DFT results

According to r2SCAN, Sc₃RhIn₂GaGe₂ [Amm2, no. 38] has a theoretical E_gap of 0.00 eV.
At the r2SCAN level, Pt2ZrIn [Fm-3m] shows a theoretical E_gap of 0.00 eV.
At the HSE06 level, AlPaTiO6 [P-31c] shows a theoretical E_gap of 4.49 eV.
At the HSE06 level, C12H16ClN [P21] shows a theoretical E_gap of 5.49 eV.
According to HSE06, TlHgInCl2 [P21/m] has a theoretical E_gap of 1.43 eV.
At the HSE06 level, Fr₂LiMnO₄ [Cmc2₁, no. 36] shows a theoretical E_gap of 3.61 eV.
At the r2SCAN level, Ca₃Ni₇Zn₂ [R-3m, no. 166] shows a theoretical E_gap of 0.00 eV.
At the r2SCAN level, HfTi₂ZnN [P4/mmm, no. 123] shows a theoretical E_gap of 0.00 eV.